Calculated properties

We ran WC on Sc10CoNi [P-1] (remark: doubtful: it includes the strain energy of another functional's geometry) and found that its energy of mixing from Sc5Co and Sc5Ni in the C2/m structure is -1.014 meV/atom.